Crystal  Space group  Case  Theory  Remark  Result
Mo$_{3}$Co$_{2}$Cu$_{3}$  No. 189  -  MACE-MPA-0 (machine-learned potential)  -  lowest optical phonon at the zone centre (negative if imaginary) 77.76 cm⁻¹
Fe$_{2}$Si  No. 164  -  GGA-PBEsol  -  density of states within about 0.2 eV of the Fermi level 0.584 states/eV per atom; spin polarisation near the Fermi level 52.54 %; largest spin moment on one atom 2.520 μB; magnetocrystalline anisotropy (positive for an easy axis) -0.040 meV/atom; magnetocrystalline anisotropy per volume (positive for an easy axis) -0.623 MJ/m³; orbital moment of the most magnetic element 0.015 μB
V2Re2S3Te5  P3m1  on the lattice of Mo2Re2S3Te5  r²SCAN+rVV10  -  density of states within about 0.4 eV of the Fermi level 0.473 states/eV per atom; spin polarisation near the Fermi level 22.23 %
Ba2NiPtRu2Ge4  P-4m2  +1.5% biaxial strain in the (001) plane  GGA-PBEsol  doubtful  energy relative to the unstrained cell 3.286 meV/atom
Nb$_{3}$WFe$_{2}$  No. 123  ferromagnetically ordered  r²SCAN  -  formation energy 0.04 eV/atom
Nb9AsO25  P4/n  +3% uniaxial strain along [110]  r²SCAN+rVV10  -  hole mass (harmonic mean over directions) 3.336 m_e; energy relative to the unstrained cell 7.903 meV/atom; uniaxial stress, positive in tension 6.201 GPa
CsScSe$_{2}$  No. 71  P = 8 GPa  rMS-RPBEl  -  volume 29.6 Å³/atom
ZrNbMn2  I41/amd  spins ferromagnetic  GGA-PBEsol  -  volume 14.7 Å³/atom
Sr$_{2}$CoZnO$_{2}$S$_{2}$  No. 156  -  DFT-LDA  -  largest spin moment on one atom 2.288 μB
Ti$_{2}$CoPd  No. 123  -  r²SCAN  -  density 7.706 g/cm³; mean distance to the nearest neighbour 2.615 Å; lattice constant a 2.810 Å; lattice constant c 7.127 Å; mean distance from the Pd site to its 12 nearest neighbours 2.793 Å
1T-NbS$_{2}$  No. 164  +2% strain applied along the [11$\bar{2}$0] axis  HSE06+D3(BJ)  -  density of states within about 0.2 eV of the Fermi level 0.470 states/eV per atom; mean Fermi velocity 5.858 10⁵ m/s
TaNb$_{2}$SiC$_{4}$  No. 156  P3m1 configuration, 20% heteroatomic pairs  BEEF-vdW  -  density of states within about 0.4 eV of the Fermi level 0.429 states/eV per atom